DFT results

Ga4NAs3 in Pmm2 by DFT (LDA) -> average volume per atom 19.1 A^3/atom
Nb6SnIr in Pm-3 by PET-OMAD-S (machine-learned potential) -> compression modulus 178 GPa
Fe3RuSi4 in Im-3m by DFT-PBEsol -> compression modulus 260 GPa
Li2ThGeSe3S in Pm by revTPSS -> CBM effective mass 0.72 m0
beta-Sn, uniaxial strain ε = -1.2% along [100] by DFT-HSE06 -> mean density of states in a window of roughly ±0.2 eV centred on EF 0.401 states/eV per atom, average electron speed at the Fermi level 14.75 10⁵ m/s, tension-positive uniaxial stress -0.730 GPa
ZrTiPt2Si2 in P-4m2, (001) in-plane biaxial strain of -1.5% by LAK -> strain energy 5.874 meV atom⁻¹, half-trace of the in-plane stress tensor (compression negative) -3.515 GPa
V3InO6 in R3 by DFT (LDA) -> mean density of states in a window of roughly ±0.2 eV centred on EF 0.773 states/eV per atom, electron spin polarization in an energy window around EF 98.77 %, largest local spin magnetic moment μ_spin 1.879 μB
PbTe in P63/mmc by DFT-HSE06 -> theoretical density 6.479 g/cc, mean nearest-neighbour distance 3.174 angstrom, lattice parameter along the a axis 5.497 angstrom, length of lattice vector c 6.558 angstrom, average distance from the Pb site to its 4 nearest neighbors 3.200 angstrom [expt.: PbTe (altaite, Fm-3m): density = 8.16 g/cm³ (293 K)]